DFT results

LDA on r2SCAN+rVV10 geometries run on a free-standing (101) film of 8 cation layers cut from polar orthorhombic (Pca21) HfO2, polar axis c, with 1 × (O replaced by N on the positive face and O replaced by F on the negative face) per 36 Å² cell (remark: not checked against measurements) finished: γ_surf (mean of both faces, relative to the crystal and free HF and NH3 and H2O at 0 K) = 2.1 J/m2, energy relative to the bulk monoclinic (P21/c) phase and free HF and NH3 and H2O at 0 K = 654.2 meV per cation, E(parent bulk) − E(monoclinic P21/c bulk) = 48.6 meV per cation, energy change from the bare film (per pair of charges put on the faces, taking up HF and NH3 and giving off H2O, negative if favorable) = -0.334 eV, vacuum level difference between the polar faces (positive minus negative) = -0.71 eV
HSE06 hybrid DFT run on wurtzite ZnO in P63mc, Ru on Zn's site, charge +1, spin 5/2, about C3v symmetry, nucleus: O with 4 Zn at 1.97 to 2.01 Å, 3.19 Å from the atom with the most spin finished: ¹⁷O isotropic hyperfine coupling constant = -0.48 MHz, A_dip(¹⁷O) (A∥ = A_iso + 2A_dip) = -0.41 MHz, nuclear quadrupole coupling constant of ¹⁷O = 0.24 MHz, asymmetry parameter of the electric-field-gradient (EFG) tensor = 0.00, integrated spin magnetization in the atom's Voronoi volume = 0.007 electrons, atomic p spin population ρp (PAW sphere) = 0.002 electrons